monoclinic HfZrCoSi₂ (space group No. 12) was studied in DFT-PBEsol, where its DOS within ~0.4 eV of E_F equals 0.614 states/eV per atom. Within DFT-PBEsol, antimony incorporated on the tin sublattice in tetragonal La₉AlSn₂ (space group No. 123) (1-in-4 replacement) is found to have a DOS within ~0.4 eV of E_F of 1.174 states/eV per atom. Bismuth incorporated on the palladium sublattice in B2 PdIn (1-in-16 replacement) was studied in DFT-PBEsol, where its DOS within ~0.4 eV of E_F equals 0.336 states/eV per atom. Within r2SCAN+SOC, monoclinic Ti₅Nb₃CN₇ (space group No. 8) is found to have a DOS within ~0.4 eV of E_F of 0.402 states/eV per atom. cubic LaMnAl₃ (space group No. 221) was studied in DFT-r2SCAN, where its DOS within ~0.4 eV of E_F equals 0.329 states/eV per atom. A neutral cobalt monovacancy in rhombohedral Hf₂CoNiSi₂ (space group No. 160) (supercell size: 24 atoms) was studied in DFT-PBEsol, where its DOS within ~0.4 eV of E_F equals 0.756 states/eV per atom, its total spin magnetic moment of the cell equals 0.000 Bohr magnetons and its maximum site-projected spin moment equals 0.000 Bohr magnetons. Hf3GaO (space group Cmcm) was studied in HSEsol+SOC, where its DOS within ~0.4 eV of E_F equals 0.386 states/eV per atom. Within DFT-r2SCAN, a neutral hafnium monovacancy (site 2 of 2) in tetragonal Hf₂TiNbN₄ (space group No. 119) (supercell size: 32 atoms) is found to have a DOS within ~0.4 eV of E_F of 0.345 states/eV per atom. Nickel incorporated on the aluminum sublattice (5-fold site) in orthorhombic Ca₂MgZn₄Al₃ (space group No. 21) (1-in-9 replacement) was studied in DFT-r2SCAN, where its DOS within ~0.4 eV of E_F equals 0.460 states/eV per atom. tetragonal Pd₂InO₄ (space group No. 88) was studied in DFT-r2SCAN, where its DOS within ~0.4 eV of E_F equals 0.306 states/eV per atom. rhombohedral Sn₂Si₄CGe₅ (space group No. 146) was studied in BEEF-vdW, where its DOS within ~0.4 eV of E_F equals 0.132 states/eV per atom. Within DFT-HSE06, cobalt incorporated on the tin sublattice in cubic Ta₃Sn (space group No. 223) (x_Co = 6.25%) is found to have a DOS within ~0.4 eV of E_F of 0.747 states/eV per atom. Within HSE12, Ta substituting for Zr in 1T-ZrTe2 (space group P-3m1) (1 in 9) is found to have a DOS within ~0.4 eV of E_F of 0.198 states/eV per atom. Ge substituting for Sn in ZrAgZnSn (space group Pmmm) (1 in 8) was studied in DFT-r2SCAN, where its DOS within ~0.4 eV of E_F equals 0.333 states/eV per atom. tetragonal NbRuN (space group No. 129) was studied in DFT (LDA), where its DOS within ~0.4 eV of E_F equals 0.704 states/eV per atom. tetragonal Co₅MoSi₄ (space group No. 123) was studied in DFT-r2SCAN, where its DOS within ~0.4 eV of E_F equals 0.320 states/eV per atom, its near-E_F spin polarization equals 30.55 % and its maximum site-projected spin moment equals 0.913 Bohr magnetons. Within DFT-r2SCAN, gold incorporated on the cobalt sublattice in cubic MnCo₂Al (space group No. 225) (1-in-16 replacement) is found to have a DOS within ~0.4 eV of E_F of 0.620 states/eV per atom, a near-E_F spin polarization of 21.54 %, a total spin magnetic moment of the cell of 34.77 Bohr magnetons and a maximum site-projected spin moment of 3.054 Bohr magnetons. monoclinic CoIr₅Cu₂Al₆ (space group No. 6) was studied in DFT-PBEsol, where its DOS within ~0.4 eV of E_F equals 0.645 states/eV per atom, its near-E_F spin polarization equals -2.73 %, its maximum site-projected spin moment equals 0.583 Bohr magnetons and its ΔH_mix relative to Co₃CuAl₃ (R3m) and Ir₃CuAl₃ (R3m) equals 0.033 meV per atom. Within HSE03, tungsten incorporated on the scandium sublattice (12-fold site) in cubic Sc₄O (space group No. 221) (1-in-32 replacement) is found to have a DOS within ~0.4 eV of E_F of 1.162 states/eV per atom. Within MS2, a neutral tungsten monovacancy in tetragonal Ta₂W₂Ru (space group No. 139) (supercell size: 25 atoms) is found to have a DOS within ~0.4 eV of E_F of 0.607 states/eV per atom. rhombohedral AuSnSb (space group No. 146) was studied in HISS, where its DOS within ~0.4 eV of E_F equals 0.357 states/eV per atom. Within DFT-HSE06, a neutral lanthanum monovacancy in tetragonal LaCu₂O₄ (space group No. 88) (supercell size: 28 atoms) is found to have a DOS within ~0.4 eV of E_F of 0.057 states/eV per atom, a near-E_F spin polarization of 98.71 %, a total spin magnetic moment of the cell of 1 Bohr magnetons and a maximum site-projected spin moment of 0.305 Bohr magnetons. Within DFT-r2SCAN, Y2Pt3PdCd2 (space group Cm) is found to have a DOS within ~0.4 eV of E_F of 0.381 states/eV per atom. Ruthenium incorporated on the germanium sublattice in hexagonal Sc₅Ge₃ (space group No. 193) (1-in-12 replacement) was studied in DFT-HSE06, where its DOS within ~0.4 eV of E_F equals 0.383 states/eV per atom.